{"compound": "Zr-doped polar orthorhombic (Pca2_1) HfO2 with Zr on 50% of cation sites, the dopants filling adjacent cation planes normal to the polar phase's c axis in turn", "system": "Hf16Zr16O64 simulation cell under stress-free conditions, homogeneous 180° switching through the Pbcm structure with oxygen crossing the metal-atom planes", "method": "DFT (LDA)", "remark": "not checked against measurements", "transition-state energy for polarization switching, relative to the initial polar state [meV per formula unit]": 148.4, "energy of the polarization-reversed state with respect to the starting state, for a fixed dopant arrangement [meV per formula unit]": 0.0, "ferroelectric polarization P_s along c, half of the total reversal 2P_s [μC/cm2]": 66.8}
{"compound": "Ce-substituted Pca2₁ ZrO2, 6.25% of cation sites", "system": "+2% biaxially strained (111) film, disorder represented by a single Zr30Ce2O64 SQS, concerted polarization flip, polar and spacer layers exchanging roles", "method": "HSE06 on r²SCAN+rVV10 geometries", "remark": "not checked against measurements", "transition-state energy for polarization switching, relative to the initial polar state [meV per formula unit]": 19.3}
{"compound": "wurtzite GaN with Zn on 18.8% of the cation sites and compensating vacancies on 6.25% of the N sites", "system": "stress-free, one quasi-random Ga39Zn9N45 cell, lowest unconstrained path found for polarization reversal in 48 formula units", "method": "DFT-PBEsol", "remark": "not checked against measurements", "transition-state energy for polarization switching, relative to the initial polar state [meV per formula unit]": 90.5}
{"compound": "wurtzite GaN with 16.7% Ca and 16.7% Zr on the cation sublattice", "system": "cell relaxed to zero stress, single Ga32Ca8Zr8N48 SQS, all units switched together via the layered hexagonal phase", "method": "DFT-PBEsol", "remark": "not checked against measurements", "transition-state energy for polarization switching, relative to the initial polar state [meV per formula unit]": 213.1, "energy of the polarization-reversed state with respect to the starting state, for a fixed dopant arrangement [meV per formula unit]": -2.6, "ferroelectric polarization P_s along c, half of the total reversal 2P_s [μC/cm2]": 113.2}
{"compound": "Te-substituted Pca2₁ HfO2, 6.25% of cation sites", "system": "fully relaxed, one Hf30Te2O64 SQS, uniform switching through the tetragonal P4_2/nmc structure", "method": "DFT-r2SCAN", "remark": "not checked against measurements; the tetragonal structure is distorted", "transition-state energy for polarization switching, relative to the initial polar state [meV per formula unit]": 98.3, "energy of the polarization-reversed state with respect to the starting state, for a fixed dopant arrangement [meV per formula unit]": 3.0, "ferroelectric polarization P_s along c, half of the total reversal 2P_s [μC/cm2]": 47.9}
{"compound": "Sc,F-codoped polar orthorhombic ZrO2 (Pca2₁) with Sc on 3.12% of cation sites and F on 1.56% of anion sites", "system": "stress-free, single Zr31ScO63F special quasirandom structure, lowest-barrier path found without constraints for polarization reversal in 32 formula units", "method": "r²SCAN+rVV10", "remark": "not checked against measurements; its saddle is one of uniform reversal", "transition-state energy for polarization switching, relative to the initial polar state [meV per formula unit]": 43.9}
{"compound": "polar orthorhombic (Pca21) HfO2", "system": "(001) film at -3% biaxial strain, lowest unconstrained path found for polarization reversal in 32 formula units", "method": "r²SCAN+rVV10", "remark": "not checked against measurements; the path passes a structure below both polar states", "transition-state energy for polarization switching, relative to the initial polar state [meV per formula unit]": 29.8}
{"compound": "Hf0.5Zr0.5O2 in the polar orthorhombic phase (space group Pca2_1, No. 29) with uncompensated V_O on 3.12% of O sites", "system": "fully relaxed, one Hf16Zr16O62 SQS, uniform switching through the tetragonal P4_2/nmc structure", "method": "DFT-PBEsol", "remark": "not checked against measurements", "transition-state energy for polarization switching, relative to the initial polar state [meV per formula unit]": 62.7, "energy of the polarization-reversed state with respect to the starting state, for a fixed dopant arrangement [meV per formula unit]": 0.8, "ferroelectric polarization P_s along c, half of the total reversal 2P_s [μC/cm2]": 56.5}
{"compound": "polar orthorhombic (Pca21) Hf0.5Zr0.5O2 with Gd on 6.25% of the cation sites and compensating vacancies on 1.56% of the O sites", "system": "(111) film at +2% biaxial strain, one quasi-random Hf15Zr15Gd2O63 cell, uniform polarization reversal with oxygen crossing the cation planes, through Pbcm", "method": "DFT-r2SCAN", "remark": "not checked against measurements", "transition-state energy for polarization switching, relative to the initial polar state [meV per formula unit]": 165.7, "energy of the polarization-reversed state with respect to the starting state, for a fixed dopant arrangement [meV per formula unit]": -2.1, "ferroelectric polarization P_s along c, half of the total reversal 2P_s [μC/cm2]": 71.4}
{"compound": "polar orthorhombic (Pca21) ZrO2 with Sc on 6.25% of the cation sites and compensating vacancies on 1.56% of the O sites", "system": "(001) film with ε_xx = ε_yy = +1% in the film plane, one Zr30Sc2O63 SQS supercell, all polar units switched together via the tetragonal phase", "method": "HSE06 on r²SCAN+rVV10 geometries", "remark": "not checked against measurements", "transition-state energy for polarization switching, relative to the initial polar state [meV per formula unit]": 33.2}
{"compound": "Sc-substituted wurtzite AlN (41.7% cation-site substitution)", "system": "film orientation (0001), 0% biaxial strain, single quasi-random Al28Sc20N48 supercell, lowest unconstrained path located for switching 48 formula units", "method": "DFT-PBEsol", "remark": "not checked against measurements", "transition-state energy for polarization switching, relative to the initial polar state [meV per formula unit]": 51.8}
{"compound": "polar orthorhombic (Pca21) Hf0.5Zr0.5O2 with Be on 3.12% of the cation sites and compensating vacancies on 1.56% of the O sites", "system": "stress-free, single Zr16Hf15BeO63 special quasirandom structure, lowest-barrier path found without constraints for polarization reversal in 32 formula units", "method": "DFT-r2SCAN", "remark": "not checked against measurements", "transition-state energy for polarization switching, relative to the initial polar state [meV per formula unit]": 30.0}
{"compound": "Zr-doped polar orthorhombic (Pca2_1) HfO2 with Zr on 75% of cation sites, the dopants filling adjacent cation planes normal to the polar phase's c axis in turn", "system": "Zr24Hf8O64 simulation cell under stress-free conditions, homogeneous 180° switching through the Pbcm structure with oxygen crossing the metal-atom planes", "method": "DFT-PBEsol", "remark": "not checked against measurements", "transition-state energy for polarization switching, relative to the initial polar state [meV per formula unit]": 143.8, "energy of the polarization-reversed state with respect to the starting state, for a fixed dopant arrangement [meV per formula unit]": 0.0, "ferroelectric polarization P_s along c, half of the total reversal 2P_s [μC/cm2]": 66.6}
{"compound": "polar orthorhombic (Pca21) HfO2 with Ba on 3.12% of the cation sites and compensating vacancies on 1.56% of the O sites", "system": "film orientation (111), -3% biaxial strain, single quasi-random Hf31BaO63 supercell, lowest unconstrained path located for switching 32 formula units", "method": "HSE06 on r²SCAN+rVV10 geometries", "remark": "not checked against measurements", "transition-state energy for polarization switching, relative to the initial polar state [meV per formula unit]": 22.5}
{"compound": "wurtzite GaN with 4.17% Li and 8.33% Zr on the cation sublattice", "system": "stress-free, single Ga42Zr4Li2N48 special quasirandom structure, lowest-barrier path found without constraints for polarization reversal in 48 formula units", "method": "HSE06 on r²SCAN+rVV10 geometries", "remark": "not checked against measurements", "transition-state energy for polarization switching, relative to the initial polar state [meV per formula unit]": 85.3}
{"compound": "cation-deficient wurtzite Zn0.67Mg0.33O with 2.08% of cation sites vacant to compensate Ti on 2.08% of cation sites", "system": "stress-free, single Zn30Mg16TiO48 special quasirandom structure, lowest-barrier path found without constraints for polarization reversal in 48 formula units", "method": "r²SCAN+rVV10", "remark": "not checked against measurements", "transition-state energy for polarization switching, relative to the initial polar state [meV per formula unit]": 26.3}
{"compound": "Pca2_1 HfO2:Sn with 3.12% Sn on the cation sublattice and 3.12% uncompensated O vacancies on the O sublattice", "system": "stress-free, one Hf31SnO62 SQS, homogeneous ferroelectric reversal, oxygen shifting across the cation planes via the Pbcm phase", "method": "DFT (LDA)", "remark": "not checked against measurements", "transition-state energy for polarization switching, relative to the initial polar state [meV per formula unit]": 164.5, "energy of the polarization-reversed state with respect to the starting state, for a fixed dopant arrangement [meV per formula unit]": 37.8, "ferroelectric polarization P_s along c, half of the total reversal 2P_s [μC/cm2]": 68.9}
{"compound": "polar orthorhombic (Pca21) ZrO2 with Mg on 3.12% of the cation sites and compensating vacancies on 1.56% of the O sites", "system": "film orientation (111), +1% biaxial strain, single quasi-random Zr31MgO63 supercell, lowest unconstrained path located for switching 32 formula units", "method": "r²SCAN+rVV10", "remark": "not checked against measurements; its saddle is one of uniform reversal", "transition-state energy for polarization switching, relative to the initial polar state [meV per formula unit]": 23.8}
{"compound": "wurtzite GaN with 25% Zn and 25% Si on the cation sublattice", "system": "stress-free, single Ga24Zn12Si12N48 special quasirandom structure, lowest-barrier path found without constraints for polarization reversal in 48 formula units", "method": "r²SCAN+rVV10", "remark": "not checked against measurements", "transition-state energy for polarization switching, relative to the initial polar state [meV per formula unit]": 111.8}
{"compound": "Pca2_1 HfO2:Si with 3.12% Si on the cation sublattice and 3.12% uncompensated O vacancies on the O sublattice", "system": "stress-free, single Hf31SiO62 special quasirandom structure, lowest-barrier path found without constraints for polarization reversal in 32 formula units", "method": "r²SCAN+rVV10", "remark": "not checked against measurements; the saddle is unconfirmed; a path that begins at a vacancy wasn't tried", "transition-state energy for polarization switching, relative to the initial polar state [meV per formula unit]": 47.2}
{"compound": "polar orthorhombic (Pca21) HfO2 with Ca on 3.12% of the cation sites and compensating vacancies on 1.56% of the O sites", "system": "(111) film at +1% biaxial strain, one quasi-random Hf31CaO63 cell, uniform polarization reversal with oxygen crossing the cation planes, through Pbcm", "method": "DFT (LDA)", "remark": "not checked against measurements", "transition-state energy for polarization switching, relative to the initial polar state [meV per formula unit]": 167.3, "energy of the polarization-reversed state with respect to the starting state, for a fixed dopant arrangement [meV per formula unit]": -0.4, "ferroelectric polarization P_s along c, half of the total reversal 2P_s [μC/cm2]": 67.2}
{"compound": "polar orthorhombic (Pca21) Hf0.5Zr0.5O2 with Co on 3.12% of the cation sites and compensating vacancies on 1.56% of the O sites", "system": "fully relaxed, one Zr16Hf15CoO63 SQS, uniform switching through the tetragonal P4_2/nmc structure", "method": "DFT (LDA)", "remark": "not checked against measurements", "transition-state energy for polarization switching, relative to the initial polar state [meV per formula unit]": 43.0, "energy of the polarization-reversed state with respect to the starting state, for a fixed dopant arrangement [meV per formula unit]": 9.9, "ferroelectric polarization P_s along c, half of the total reversal 2P_s [μC/cm2]": 52.3}
{"compound": "hexagonal wurtzite GaN with a cation-site Be fraction of 2.08% and an anion-site O fraction of 2.08%", "system": "stress-free, single Ga47BeN47O special quasirandom structure, lowest-barrier path found without constraints for polarization reversal in 48 formula units", "method": "DFT-PBEsol", "remark": "not checked against measurements", "transition-state energy for polarization switching, relative to the initial polar state [meV per formula unit]": 111.6}
{"compound": "wurtzite AlN with 16.7% Ca and 16.7% Ti on the cation sublattice", "system": "stress-free, single Al32Ca8Ti8N48 special quasirandom structure, lowest-barrier path found without constraints for polarization reversal in 48 formula units", "method": "HSE06 on r²SCAN+rVV10 geometries", "remark": "not checked against measurements", "transition-state energy for polarization switching, relative to the initial polar state [meV per formula unit]": 59.2}